Simulation summary

Formula; Space group; Case; Theory; Remark; Smallest-magnitude principal value of the ¹⁷⁷Hf hyperfine tensor [MHz]; Intermediate-magnitude principal value of the ¹⁷⁷Hf hyperfine tensor [MHz]; Largest-magnitude principal value of the ¹⁷⁷Hf hyperfine tensor [MHz]
monoclinic hafnium dioxide; -; Li_i-Y_Hf associate, charge -1, spin 1/2, about C1 symmetry, nucleus: Hf with 7 O at 2.05 to 2.26 Å, 5.62 Å from the atom with the most spin; HSE; "hardly checked against measurements for such a metal; this charge is never the stable one; the orbital term is left out, and may be large; the isotropic part lacks core polarization"; 16.7; 17.8; 18.3
HfZrO4; Pc; Al on Hf's site next to C on O's site, polar orthorhombic phase, Hf and Zr in alternate (001) planes, charge 0, spin 1/2, on the O site with 2 Hf and 1 Zr at a mean 2.11 Å, about C1 symmetry, nucleus: Hf with 7 O at 2.09 to 2.28 Å, 3.11 Å from the atom with the most spin; HSE; the isotropic part lacks core polarization; 21.8; 21.9; 25.3
monoclinic ZrO2; P21/c; C on O's site next to Hf on Zr's site, charge +3, spin 1/2, on the O site with 3 Zr at a mean 2.09 Å, about C1 symmetry, nucleus: Hf with 6 O at 2.03 to 2.30 Å and 1 C at 2.46 Å, part of the defect, 2.46 Å from the atom with the most spin; HSE; the isotropic part lacks core polarization; 56.0; 56.4; 76.0